Relaxed structures from a DFT study of Ga on In's site next to a vacancy of In in In2O3 (Ia-3)

They can include metastable forms and reference structures, such as a clean host or a free molecule. Learned potentials proposed many of the starting structures, and made any amorphous part.

A periodic cell (GaIn62O96, charge -3), relaxed in HSE06:
159
Lattice="0 -10.157 -10.157 0 -10.157 10.157 -10.157 0 10.157" pbc="T T T"
In -2.197 -10.165 -7.619
In 0 -7.626 -7.271
O -0.986 -11.585 -6.419
O -1.44 -8.818 -6.064
In -0.002 -15.226 -5.076
In -0.042 -10.156 -5.064
In -5.065 -10.144 -5.061
In 0 -5.082 -5.08
In -2.557 -12.327 -5.046
O -1.419 -13.87 -4.104
O -3.617 -8.863 -4.057
O -4.09 -11.501 -3.704
O -0.947 -6.49 -3.729
O -1.443 -11.086 -3.615
In -0.016 -12.668 -2.865
Ga -2.874 -10.124 -2.573
In -2.201 -15.223 -2.538
In -2.17 -5.1 -2.523
In -0.006 -17.773 -2.196
In -5.051 -12.665 -2.216
In -0.021 -7.713 -2.168
O -1.603 -9.048 -1.723
O -3.738 -14.239 -1.422
O -6.434 -11.142 -1.434
O -4.19 -8.798 -1.39
O -0.992 -13.833 -1.35
O -0.964 -3.641 -1.338
O -3.582 -11.428 -1.1
O -1.433 -16.593 -0.98
O -1.403 -6.404 -0.958
In -2.515 -8.048 -0.067
In -5.076 -15.224 -0.002
In -0.011 -15.244 -0.002
In -2.531 -12.995 -0.014
In -7.615 -12.358 -0.005
In -5.069 -10.173 -0.04
In -5.077 -5.088 -0.002
In -2.532 -2.897 -0.003
In 0 -0.004 -0.001
O -3.672 -6.448 0.931
O -3.663 -16.585 0.972
O -6.535 -8.829 0.953
O -1.416 -1.351 0.975
O -1.606 -11.636 1.179
O -0.973 -18.904 1.339
O -4.124 -13.824 1.342
O -6.046 -11.588 1.326
O -1.345 -14.345 1.407
O -8.815 -11.133 1.414
O -3.811 -9.23 1.398
O -6.428 -6.061 1.423
O -1.337 -4.113 1.423
O -4.089 -3.679 1.352
O -1.183 -8.553 1.459
In -0.029 -12.653 2.166
In -5.071 -7.644 2.161
In -0.001 -2.543 2.198
In -2.877 -15.239 2.537
In -7.273 -10.154 2.527
In -2.167 -10.128 2.491
In -2.886 -5.113 2.517
In -5.053 -12.68 2.879
In -0.024 -7.619 2.862
In -5.067 -2.539 2.888
O -8.829 -9.197 3.624
O -6.429 -4.113 3.646
O -4.103 -16.663 3.746
O -1.351 -16.228 3.673
O -6.418 -14.263 3.661
O -9.187 -13.818 3.721
O -3.731 -11.104 3.675
O -6.056 -8.735 3.726
O -4.115 -6.508 3.722
O -1.356 -6.019 3.685
O -3.727 -0.964 3.665
O -0.946 -11.567 3.809
O -3.65 -13.889 4.111
O -6.497 -11.507 4.09
O -8.733 -6.429 4.1
O -3.66 -3.731 4.118
O -1.413 -8.807 4.185
In -7.633 -2.88 5.048
In -2.523 -17.452 5.122
In -5.071 -15.231 5.085
In -7.629 -13.036 5.077
In -2.523 -12.33 5.072
In -5.083 -10.158 5.077
In -7.641 -7.989 5.083
In -2.542 -7.27 5.084
In -5.087 -5.084 5.067
O -6.491 -16.575 6.049
O -8.79 -11.506 5.967
O -6.507 -6.428 6.041
O -1.426 -13.891 6.057
O -3.674 -8.805 6.064
O -6.045 -13.804 6.427
O -4.104 -11.58 6.428
O -9.219 -8.75 6.354
O -0.976 -6.484 6.433
O -6.037 -3.649 6.413
O -6.437 -19.333 6.49
O -3.731 -16.218 6.507
O -8.807 -14.285 6.476
O -1.336 -11.124 6.54
O -6.439 -9.212 6.485
O -3.74 -6.044 6.496
O -8.804 -4.089 6.483
In -5.075 -17.791 7.28
In -0.002 -12.696 7.269
In -5.107 -7.633 7.271
In -7.276 -15.209 7.632
In -2.888 -10.159 7.623
In -7.27 -5.066 7.618
In -8.001 -10.184 7.672
In -5.085 -12.681 7.987
O -8.819 -16.217 8.725
O -3.725 -14.268 8.731
O -8.982 -11.766 8.678
O -6.352 -11.099 8.747
O -1.343 -9.187 8.741
O -8.806 -5.971 8.741
O -6.065 -16.65 8.805
O -4.102 -8.728 8.816
O -6.019 -6.473 8.802
O -9.187 -1.421 8.813
O -8.599 -8.689 8.999
O -8.743 -18.977 9.181
O -6.479 -13.887 9.21
O -3.616 -11.499 9.193
O -6.482 -3.715 9.176
In -7.626 -7.286 10.128
In -7.623 -17.432 10.156
In -7.664 -12.325 10.189
In -5.071 -10.154 10.167
In -2.542 -7.963 10.16
In -10.147 -5.091 10.154
O -8.743 -13.97 11.099
O -6.487 -8.805 11.148
O -8.731 -3.725 11.132
O -9.194 -16.702 11.49
O -5.957 -11.569 11.506
O -9.163 -6.487 11.507
O -3.721 -9.178 11.583
O -6.417 -6.044 11.569
O -8.668 -11.34 11.774
In -5.085 -7.615 12.353
In -7.985 -15.233 12.677
In -7.276 -10.175 12.703
In -7.957 -5.083 12.692
O -8.806 -9.159 13.828
O -9.21 -13.833 13.885
O -6.036 -8.736 13.903
O -6.464 -11.507 14.301
O -8.744 -6.413 14.265
In -10.154 -10.146 15.24
In -7.622 -7.951 15.228
O -8.727 -11.494 16.212
O -9.184 -8.727 16.591
In -7.963 -10.154 17.771

A periodic cell (GaIn62O96, charge -2, net moment 1 μB), relaxed in HSE06:
159
Lattice="0 -10.157 -10.157 0 -10.157 10.157 -10.157 0 10.157" pbc="T T T"
In -2.193 -10.156 -7.616
O -0.985 -11.57 -6.424
O -1.426 -8.802 -6.046
In -2.537 -12.344 -5.072
O -1.425 -13.889 -4.105
O -3.657 -8.791 -4.109
O -4.114 -11.571 -3.749
O -1.359 -11.116 -3.66
O -0.983 -6.449 -3.746
In -0.003 -12.701 -2.878
In -2.211 -5.045 -2.57
In -2.2 -15.235 -2.541
In -2.891 -10.157 -2.533
In -5.083 -12.696 -2.207
In -0.008 -7.61 -2.208
O -3.751 -14.259 -1.484
O -6.411 -11.134 -1.507
O -1.343 -9.181 -1.421
O -0.979 -3.656 -1.386
O -0.979 -13.815 -1.336
O -4.114 -8.743 -1.337
O -1.414 -16.589 -0.973
O -3.644 -11.5 -0.985
O -1.429 -6.421 -0.984
In -5.073 -15.2 0.02
In -2.565 -13.045 0.03
In -7.594 -12.343 0.019
In -10.15 -10.166 0.007
In -5.092 -10.19 0.023
In -0.001 -10.157 0.01
In -2.54 -7.976 0.011
In -5.081 -5.082 0.015
In -2.542 -2.889 0.002
O -3.659 -16.639 0.955
O -1.414 -11.501 0.989
O -6.488 -8.769 0.973
O -3.653 -6.43 0.974
O -1.442 -1.349 0.969
O -6.129 -11.508 1.247
O -0.973 -18.895 1.341
O -4.008 -13.911 1.295
O -1.268 -14.275 1.434
O -8.868 -11.127 1.441
O -3.719 -9.203 1.438
O -0.968 -8.745 1.353
O -6.414 -6.03 1.434
O -1.353 -4.116 1.396
O -4.107 -3.659 1.357
In -5.079 -7.635 2.198
In -0.003 -2.54 2.187
In -2.882 -15.209 2.482
In -2.885 -5.082 2.543
In -7.215 -10.253 2.558
In -2.204 -10.195 2.578
In -10.142 -7.625 2.886
In -0.001 -7.611 2.882
In -5.075 -2.538 2.893
O -1.354 -16.198 3.637
O -8.809 -9.182 3.641
O -4.101 -16.581 3.721
O -9.231 -13.812 3.722
O -6.013 -8.735 3.741
O -4.105 -6.494 3.732
O -1.355 -6.039 3.662
O -6.414 -4.103 3.658
O -3.739 -0.966 3.66
O -6.538 -14.434 3.824
O -0.931 -11.634 3.789
O -3.475 -11.048 3.958
O -1.377 -8.791 4.112
O -8.741 -6.418 4.115
O -3.656 -3.729 4.115
O -3.349 -13.84 4.321
O -6.671 -11.347 4.274
In -0.032 -15.199 5.046
In -7.573 -13.032 5.036
In -5.076 -20.303 5.078
In -2.55 -17.405 5.059
In -10.151 -15.227 5.079
In -5.116 -15.21 5.078
Ga -2.485 -12.187 5.118
In -5.068 -10.261 5.059
In -10.137 -10.165 5.068
In -7.592 -7.994 5.052
In -2.543 -7.291 5.082
In -5.079 -5.087 5.078
In -7.618 -2.883 5.077
O -1.515 -13.794 5.96
O -6.509 -6.423 6.04
O -6.506 -16.603 6.09
O -8.785 -11.52 6.088
O -3.666 -8.813 6.074
O -4.015 -11.655 6.448
O -1.372 -11.138 6.437
O -9.194 -8.725 6.415
O -0.971 -6.498 6.426
O -6.066 -3.661 6.406
O -6.425 -19.341 6.48
O -3.748 -16.184 6.481
O -8.811 -14.266 6.5
O -6.034 -13.817 6.469
O -6.416 -9.189 6.517
O -3.736 -6.056 6.489
O -8.853 -4.103 6.495
In -0.019 -12.675 7.246
In -5.083 -17.773 7.283
In -5.086 -7.632 7.268
In -7.271 -15.224 7.62
In -7.965 -10.165 7.604
In -2.895 -10.167 7.603
In -7.278 -5.079 7.61
In -10.156 -17.777 7.962
In -5.058 -12.703 7.968
O -8.806 -16.207 8.741
O -6.421 -11.131 8.738
O -1.343 -9.209 8.724
O -8.818 -6.051 8.721
O -6.042 -16.648 8.825
O -3.728 -14.278 8.759
O -9.19 -11.578 8.833
O -4.111 -8.75 8.819
O -6.045 -6.494 8.807
O -9.196 -1.422 8.805
O -8.739 -18.969 9.182
O -6.49 -13.889 9.206
O -3.659 -11.504 9.205
O -8.739 -8.81 9.181
O -6.514 -3.741 9.164
In -2.538 -7.984 10.148
In -7.611 -7.269 10.148
In -10.155 -5.079 10.144
In -7.61 -17.433 10.166
In -10.144 -15.23 10.155
In -7.613 -12.349 10.16
In -5.078 -10.16 10.16
O -8.71 -13.891 11.132
O -6.5 -8.817 11.124
O -8.745 -3.744 11.11
O -9.181 -16.66 11.5
O -6.043 -11.579 11.508
O -9.185 -6.498 11.495
O -8.805 -11.125 11.586
O -3.74 -9.208 11.589
O -6.428 -6.06 11.56
In -5.072 -7.599 12.342
In -10.152 -12.696 12.364
In -7.957 -15.242 12.7
In -7.26 -10.15 12.693
In -7.948 -5.068 12.706
O -8.787 -9.189 13.811
O -9.16 -13.819 13.89
O -6.027 -8.715 13.887
O -6.5 -11.493 14.266
O -8.771 -6.447 14.271
In -10.143 -10.16 15.211
In -7.618 -7.951 15.236
O -8.737 -11.502 16.199
O -9.19 -8.746 16.58
In -7.961 -10.162 17.769

A periodic cell (GaIn62O96, charge +1, net moment 2 μB), relaxed in HSE06:
159
Lattice="0 -10.157 -10.157 0 -10.157 10.157 -10.157 0 10.157" pbc="T T T"
In -2.184 -10.16 -7.597
In -0.017 -7.611 -7.285
O -1 -11.57 -6.442
O -1.412 -8.814 -6.04
In -2.516 -12.359 -5.075
O -1.395 -13.886 -4.114
O -3.672 -8.815 -4.11
O -4.131 -11.59 -3.761
O -0.997 -6.479 -3.747
O -1.355 -11.124 -3.625
In -2.142 -15.187 -2.559
In -2.891 -10.157 -2.547
In -2.201 -5.088 -2.539
In -0.002 -7.645 -2.27
In -5.078 -12.694 -2.205
O -3.718 -14.259 -1.433
O -0.938 -13.775 -1.356
O -6.418 -11.12 -1.412
O -1.307 -9.216 -1.42
O -0.99 -3.659 -1.353
O -4.107 -8.718 -1.333
O -1.404 -16.558 -0.982
O -3.663 -11.492 -0.976
O -1.402 -6.443 -0.99
In -5.048 -15.195 0.017
In -2.53 -13.043 -0.025
In -7.622 -12.353 -0.001
In -0.011 -10.325 -0.042
In -5.075 -10.154 0.013
In -2.517 -7.964 0.009
In -0.011 -5.086 -0.013
In -2.555 -2.871 -0.009
O -1.449 -1.333 0.931
O -3.646 -16.571 0.982
O -1.449 -11.529 0.985
O -6.494 -8.799 1.037
O -3.66 -6.405 0.973
O -0.969 -18.897 1.339
O -4.082 -13.802 1.343
O -0.945 -8.776 1.329
O -4.132 -3.621 1.333
O -1.317 -14.27 1.412
O -6.056 -11.574 1.351
O -8.824 -11.14 1.42
O -3.737 -9.173 1.44
O -6.416 -6.037 1.424
O -1.366 -4.105 1.399
In -0.012 -12.715 2.22
In -5.078 -7.618 2.219
In -0.023 -2.541 2.191
In -2.868 -15.231 2.542
In -2.177 -10.153 2.531
In -2.882 -5.076 2.537
In -7.292 -10.173 2.563
In -5.105 -2.535 2.843
In -5.079 -12.712 2.875
In -0.005 -7.629 2.874
O -3.709 -11.149 3.629
O -8.824 -9.162 3.614
O -1.351 -6.066 3.645
O -3.77 -0.983 3.62
O -4.104 -16.659 3.744
O -1.345 -16.205 3.653
O -6.431 -14.256 3.664
O -9.209 -13.85 3.694
O -0.964 -11.576 3.744
O -4.118 -6.515 3.746
O -6.417 -4.123 3.663
O -6.074 -8.743 3.889
O -3.656 -13.9 4.104
O -6.469 -11.5 4.11
O -1.443 -8.825 4.125
O -8.743 -6.373 4.084
O -3.662 -3.738 4.089
In -5.016 -10.22 5.03
In -7.716 -7.911 5.045
In -2.542 -17.442 5.079
In -5.087 -15.249 5.073
In -0.014 -15.229 5.075
In -7.646 -13.04 5.063
In -2.509 -12.371 5.061
In -10.116 -10.147 5.142
In -2.534 -7.275 5.077
In -5.066 -5.087 5.07
In -0.003 -5.075 5.075
In -7.617 -2.891 5.064
O -8.859 -11.615 5.887
O -6.499 -16.592 6.056
O -1.412 -13.887 6.053
O -3.749 -8.807 6.074
O -6.458 -6.578 6.112
O -6.044 -13.834 6.419
O -4.062 -11.599 6.403
O -9.159 -8.619 6.353
O -0.97 -6.515 6.415
O -6.053 -3.71 6.416
O -6.418 -19.353 6.484
O -3.742 -16.202 6.505
O -8.8 -14.309 6.492
O -1.336 -11.122 6.508
O -3.701 -6.019 6.494
O -8.807 -4.127 6.501
O -6.185 -9.661 7.109
In -5.083 -17.764 7.277
In -10.021 -12.627 7.31
In -4.963 -7.52 7.365
In -7.283 -15.206 7.621
In -2.873 -10.154 7.622
In -7.275 -5.09 7.621
In -5.055 -12.743 7.903
In -10.143 -17.768 7.959
O -6.212 -10.532 8.072
O -8.798 -16.2 8.748
O -3.75 -14.26 8.743
O -1.334 -9.184 8.732
O -8.795 -6.098 8.733
O -6.051 -16.571 8.821
O -6.015 -6.459 8.849
O -9.182 -1.418 8.804
O -4.053 -8.704 8.853
O -9.001 -11.756 9.016
O -8.717 -18.964 9.194
O -6.56 -13.632 9.2
O -3.787 -11.488 9.168
O -6.492 -3.73 9.18
O -8.855 -8.732 9.429
In -10.137 -15.211 10.138
In -7.618 -17.422 10.173
In -5.105 -15.187 10.176
In -5.058 -10.1 10.201
In -2.496 -7.933 10.179
In -7.557 -7.173 10.205
In -10.149 -0.001 10.152
Ga -7.758 -12.46 10.264
O -8.67 -13.883 11.124
O -6.495 -8.791 11.104
O -8.749 -3.744 11.1
O -6.216 -11.612 11.243
O -9.19 -16.639 11.497
O -9.183 -6.498 11.493
O -8.828 -11.209 11.609
O -3.731 -9.178 11.603
O -6.395 -6.013 11.612
In -5.064 -7.608 12.375
In -7.322 -10.161 12.645
In -7.96 -15.227 12.691
In -7.981 -5.068 12.706
O -8.827 -9.192 13.806
O -9.187 -13.814 13.896
O -6.071 -8.756 13.861
O -6.514 -11.518 14.165
O -8.743 -6.438 14.255
In -10.149 -10.158 15.241
In -5.084 -10.162 15.208
In -7.619 -7.965 15.228
O -8.717 -11.513 16.198
O -9.179 -8.745 16.583
In -10.147 -12.699 17.43
In -7.952 -10.157 17.773

A periodic cell (GaIn62O96, charge +2, net moment 3 μB), relaxed in HSE06:
159
Lattice="0 -10.157 -10.157 0 -10.157 10.157 -10.157 0 10.157" pbc="T T T"
In -2.202 -10.167 -7.621
In -0.028 -7.591 -7.307
O -0.978 -11.554 -6.408
O -1.466 -8.789 -6.075
In -0.007 -15.222 -5.074
In -2.528 -12.368 -5.076
In -0.077 -10.042 -5.046
O -1.385 -13.87 -4.084
O -3.661 -8.822 -4.101
O -4.108 -11.59 -3.755
O -0.984 -6.498 -3.749
O -1.307 -11.132 -3.615
In -2.166 -15.21 -2.542
In -2.895 -10.16 -2.535
In -2.191 -5.093 -2.531
In -0.002 -7.65 -2.261
In -5.082 -12.696 -2.202
O -3.73 -14.262 -1.429
O -6.417 -11.121 -1.406
O -1.311 -9.223 -1.423
O -0.972 -13.8 -1.322
O -4.111 -8.719 -1.325
O -0.986 -3.66 -1.342
O -1.407 -16.569 -0.979
O -3.666 -11.495 -0.972
O -1.402 -6.447 -0.986
In -5.058 -15.203 0.017
In -2.551 -13.046 -0.003
In -7.622 -12.353 0.004
In -0.02 -10.319 -0.036
In -10.148 -10.154 -0.007
In -5.08 -10.154 0.021
In -2.522 -7.964 0.014
In -0.012 -5.087 -0.005
In -2.55 -2.875 -0.001
O -1.446 -1.336 0.948
O -3.651 -16.576 0.982
O -1.451 -11.53 0.986
O -6.502 -8.799 1.044
O -3.659 -6.406 0.98
O -0.975 -18.897 1.335
O -4.09 -13.81 1.344
O -0.948 -8.774 1.329
O -4.129 -3.623 1.336
O -1.322 -14.273 1.424
O -6.062 -11.571 1.369
O -8.826 -11.137 1.424
O -3.741 -9.175 1.446
O -6.417 -6.036 1.425
O -1.357 -4.099 1.418
In -0.014 -12.716 2.22
In -5.083 -7.621 2.222
In -0.015 -2.532 2.198
In -2.871 -15.237 2.542
In -2.179 -10.152 2.534
In -2.883 -5.079 2.541
In -7.304 -10.172 2.57
In -5.11 -2.539 2.841
In -5.065 -12.711 2.871
In -0.01 -7.626 2.879
O -6.401 -14.29 3.64
O -3.714 -11.154 3.63
O -8.857 -9.163 3.623
O -3.76 -0.993 3.622
O -4.103 -16.666 3.744
O -1.346 -16.201 3.658
O -9.182 -13.804 3.736
O -0.965 -11.573 3.744
O -4.123 -6.523 3.749
O -1.348 -6.054 3.656
O -6.416 -4.122 3.665
O -6.093 -8.765 3.89
O -3.653 -13.904 4.108
O -6.488 -11.519 4.142
O -1.442 -8.82 4.127
O -8.749 -6.378 4.079
O -3.658 -3.746 4.096
In -7.555 -13.123 5.039
In -5.01 -10.224 5.031
In -7.726 -7.914 5.042
In -2.555 -17.425 5.087
In -5.065 -15.269 5.076
In -0.011 -15.225 5.075
In -2.503 -12.377 5.065
In -2.536 -7.276 5.078
In -5.073 -5.093 5.071
In -7.615 -2.888 5.067
O -8.846 -11.57 5.843
O -6.51 -16.579 6.064
O -1.411 -13.897 6.063
O -3.752 -8.811 6.073
O -6.47 -6.588 6.11
O -6.027 -13.847 6.419
O -4.063 -11.606 6.405
O -9.154 -8.681 6.366
O -0.967 -6.498 6.419
O -6.051 -3.711 6.419
O -6.413 -19.35 6.485
O -3.739 -16.209 6.517
O -8.796 -14.203 6.497
O -1.335 -11.127 6.507
O -3.707 -6.027 6.494
O -8.806 -4.126 6.502
O -6.205 -9.676 7.1
In -5.089 -17.768 7.288
In -10.099 -12.662 7.384
In -4.973 -7.529 7.362
In -7.285 -15.192 7.637
In -2.871 -10.159 7.622
In -7.279 -5.09 7.624
In -5.036 -12.75 7.912
In -10.144 -17.771 7.957
O -6.226 -10.55 8.062
O -8.808 -16.183 8.732
O -3.746 -14.268 8.749
O -1.336 -9.187 8.731
O -8.8 -6.104 8.735
O -6.055 -16.568 8.825
O -4.063 -8.715 8.847
O -6.021 -6.463 8.844
O -9.181 -1.417 8.811
O -9.009 -11.752 8.98
O -8.717 -18.957 9.191
O -6.565 -13.628 9.187
O -3.78 -11.493 9.173
O -6.501 -3.732 9.186
O -8.856 -8.74 9.42
In -7.614 -17.42 10.169
In -10.148 -15.225 10.153
In -5.099 -15.193 10.182
In -5.068 -10.108 10.195
In -2.508 -7.94 10.173
In -7.56 -7.182 10.202
Ga -7.763 -12.461 10.258
O -8.676 -13.883 11.115
O -6.502 -8.8 11.102
O -8.749 -3.744 11.123
O -6.221 -11.62 11.239
O -9.184 -16.637 11.49
O -9.185 -6.5 11.498
O -8.828 -11.212 11.585
O -3.742 -9.184 11.595
O -6.4 -6.024 11.608
In -5.069 -7.613 12.371
In -7.326 -10.162 12.642
In -7.957 -15.222 12.69
In -7.981 -5.077 12.698
O -8.827 -9.184 13.803
O -9.183 -13.813 13.893
O -6.07 -8.754 13.864
O -6.508 -11.515 14.164
O -8.745 -6.413 14.267
In -10.147 -10.158 15.242
In -5.08 -10.159 15.208
In -7.618 -7.961 15.229
O -8.714 -11.511 16.201
O -9.177 -8.742 16.58
In -10.144 -12.699 17.436
In -7.95 -10.156 17.774

A periodic cell (GaIn62O96, charge +1, net moment 2 μB), relaxed in HSE06:
159
Lattice="0 -10.157 -10.157 0 -10.157 10.157 -10.157 0 10.157" pbc="T T T"
In -2.207 -10.168 -7.624
In -0.031 -7.593 -7.31
O -0.982 -11.555 -6.413
O -1.473 -8.791 -6.084
In -0.009 -15.22 -5.067
In -2.528 -12.371 -5.073
In -0.08 -10.043 -5.052
In -0.006 -5.081 -5.07
O -1.39 -13.874 -4.082
O -3.661 -8.825 -4.1
O -4.109 -11.591 -3.75
O -0.958 -6.519 -3.72
O -1.308 -11.14 -3.621
In -2.177 -15.211 -2.537
In -2.894 -10.161 -2.527
In -2.17 -5.118 -2.518
In -5.08 -12.701 -2.195
O -3.733 -14.267 -1.42
O -6.426 -11.119 -1.408
O -1.36 -9.23 -1.418
O -0.981 -13.811 -1.326
O -4.136 -8.719 -1.323
O -0.992 -3.645 -1.342
O -1.411 -16.575 -0.973
O -3.68 -11.5 -0.966
O -1.41 -6.436 -0.964
In -5.082 -15.224 0.017
In -2.539 -13.027 0.001
In -7.626 -12.35 0.001
In -5.088 -10.15 0.018
In -2.515 -7.972 0.009
In -0.011 -5.08 -0.001
In -2.551 -2.877 -0.004
O -1.397 -11.502 0.946
O -1.45 -1.333 0.945
O -3.657 -16.579 0.982
O -6.511 -8.796 1.041
O -3.667 -6.412 0.983
O -0.978 -18.895 1.329
O -4.093 -13.816 1.34
O -4.127 -3.63 1.337
O -1.325 -14.266 1.425
O -6.066 -11.57 1.368
O -8.831 -11.129 1.418
O -3.756 -9.184 1.444
O -0.981 -8.753 1.365
O -6.422 -6.036 1.426
O -1.363 -4.089 1.425
In -0.007 -12.695 2.195
In -5.083 -7.625 2.217
In -0.014 -2.53 2.198
In -2.872 -15.242 2.537
In -2.166 -10.157 2.509
In -2.886 -5.082 2.541
In -7.305 -10.173 2.564
In -5.111 -2.541 2.837
In -5.064 -12.716 2.864
In -0.022 -7.615 2.884
O -6.4 -14.301 3.632
O -3.707 -11.159 3.618
O -8.859 -9.164 3.596
O -3.762 -0.995 3.624
O -4.1 -16.673 3.741
O -1.345 -16.203 3.664
O -9.182 -13.805 3.739
O -0.963 -11.573 3.735
O -4.13 -6.525 3.75
O -1.361 -6.046 3.673
O -6.419 -4.121 3.663
O -6.092 -8.772 3.885
O -3.653 -13.908 4.104
O -6.485 -11.527 4.137
O -1.449 -8.822 4.144
O -8.748 -6.377 4.069
O -3.663 -3.747 4.099
In -7.556 -13.13 5.033
In -5.005 -10.23 5.023
In -7.728 -7.918 5.032
In -2.538 -17.428 5.104
In -5.06 -15.278 5.071
In -2.496 -12.384 5.056
In -2.544 -7.278 5.085
In -5.08 -5.096 5.074
In -7.622 -2.887 5.06
O -8.848 -11.577 5.831
O -6.506 -16.58 6.067
O -1.412 -13.905 6.062
O -3.763 -8.815 6.074
O -6.475 -6.586 6.098
O -9.172 -8.674 6.313
O -6.024 -13.851 6.41
O -4.058 -11.615 6.395
O -0.974 -6.498 6.428
O -6.052 -3.71 6.42
O -6.417 -19.351 6.488
O -3.733 -16.212 6.518
O -8.795 -14.204 6.499
O -1.337 -11.131 6.503
O -3.716 -6.034 6.498
O -8.801 -4.111 6.484
O -6.196 -9.694 7.091
In -5.089 -17.77 7.287
In -10.096 -12.658 7.395
In -4.995 -7.535 7.368
In -7.284 -15.191 7.637
In -2.876 -10.163 7.617
In -7.28 -5.083 7.634
In -5.027 -12.761 7.905
In -10.149 -17.77 7.959
In -10.086 -7.692 7.965
O -6.208 -10.567 8.052
O -8.811 -16.182 8.73
O -3.742 -14.277 8.745
O -1.34 -9.191 8.725
O -8.807 -6.004 8.739
O -6.06 -16.57 8.825
O -4.065 -8.721 8.844
O -6.041 -6.477 8.842
O -9.186 -1.413 8.805
O -9.002 -11.799 8.985
O -8.722 -18.954 9.191
O -6.552 -13.644 9.183
O -3.779 -11.497 9.167
O -6.493 -3.721 9.19
O -8.868 -8.693 9.359
In -10.059 -10.206 10.093
In -7.619 -17.417 10.169
In -10.153 -15.221 10.151
In -5.097 -15.197 10.18
In -5.078 -10.113 10.19
In -2.517 -7.945 10.172
In -7.653 -7.268 10.174
Ga -7.757 -12.469 10.253
O -8.673 -13.891 11.111
O -6.487 -8.823 11.132
O -8.75 -3.721 11.131
O -6.203 -11.646 11.236
O -9.193 -16.636 11.485
O -9.215 -6.456 11.538
O -8.797 -11.213 11.587
O -3.742 -9.189 11.59
O -6.434 -6.061 11.581
In -5.086 -7.613 12.364
In -7.318 -10.161 12.65
In -7.964 -15.217 12.688
In -7.984 -5.086 12.687
O -8.829 -9.18 13.803
O -9.192 -13.81 13.883
O -6.068 -8.75 13.881
O -6.505 -11.515 14.169
O -8.75 -6.412 14.289
In -10.152 -10.154 15.238
In -5.078 -10.158 15.213
In -7.622 -7.96 15.232
O -8.718 -11.503 16.196
O -9.181 -8.74 16.584
In -10.147 -12.702 17.431
In -7.955 -10.155 17.772
In -10.153 -10.154 20.305
